PdNi4S8 (space group F-43m), (001) surface, 9.4 Å film by r2SCAN meta-GGA -> density of electronic states g(E) within roughly 0.2 eV on either side of the Fermi level 0.493 states/eV per atom
As$_{3}$BGa$_{4}$Sb$_{2}$ (space group R3m), $\mathrm{B_{Ga}}^{0}$ (site 1 of 4), supercell of 40 atoms by DFT (PBEsol) -> computed gap between the highest occupied and lowest unoccupied levels 0.000 eV
alpha-PbO2-type GeO2 (space group Pbcn), Ru substituting for Ge, 1 in 8 by DFT (PBEsol) -> computed gap between the highest occupied and lowest unoccupied levels 0.000 eV
In4Ga3P3Sb4 (space group P1) by HISS+SOC -> computed largest energy gap near the Fermi level 0.754 eV, computed gap between the highest occupied and lowest unoccupied levels 0.754 eV
HfSiW (space group Pnma), $\mathrm{V_{W}}^{0}$, supercell of 24 atoms by r2SCAN meta-GGA -> density of electronic states g(E) within roughly 0.4 eV on either side of the Fermi level 0.348 states/eV per atom
B$_{2}$Nb$_{3}$ (space group P4/mbm) by TM -> density of electronic states g(E) within roughly 0.4 eV on either side of the Fermi level 0.315 states/eV per atom
BaRh$_{6}$Si$_{4}$ (space group P-6m2) by BEEF-vdW -> density of electronic states g(E) within roughly 0.4 eV on either side of the Fermi level 0.370 states/eV per atom
HfO$_{7}$Sc$_{2}$Si (space group Cm) by DFT (PBEsol) -> heat of formation -3.3 eV per atom
HfMn$_{6}$Sn$_{6}$(10-11) (space group P6/mmm), slab thickness = 12.2 Å by PET-OMat-S (machine-learned potential) -> surface energy 1.0 J/m²
CuRh$_{4}$(10-11) (space group R-3m), slab thickness = 6.9 Å by DFT (PBEsol) -> vacuum work function 4.8 eV
Ge$_{2}$Mn$_{3}$Sn (space group P6/mmm) by DFT-LDA -> density of electronic states g(E) within roughly 0.4 eV on either side of the Fermi level 0.770 states/eV per atom, spin polarisation near the Fermi level 4.27 %, maximum site-projected spin moment 1.927 μB
YGa3Cu4O8 (space group C2/m) by DFT (PBEsol) -> ΔE$_{mix}$ vs. P63/mmc YCuO$_{2}$ and P63/mmc GaCuO$_{2}$ 80.97 meV per atom
AlMn$_{2}$O$_{6}$ (space group P-31m) by MACE-MPA-0 (machine-learned potential) -> lowest optical phonon frequency at Γ (imaginary shown as negative) 213.6 cm^-1
GaPd$_{2}$Y$_{3}$ (space group P4/mmm), $\mathrm{Ti_{Y}}$ (8-fold site), site fraction 1/12 by PET-OMAD-S (machine-learned potential) -> substitutional energy 1.2 eV
I$_{2}$Pb$_{3}$S$_{2}$(001) (space group C2/m), slab thickness = 16.2 Å by r²SCAN+SOC -> surface energy 0.1 J/m²
In$_{3}$O$_{2}$Y$_{9}$ (space group P-3m1), $\mathrm{Pb_{In}}$ (site 1 of 2), site fraction 1/6 by PET-MAD-S 1.6 (machine-learned potential) -> substitutional energy 0.2 eV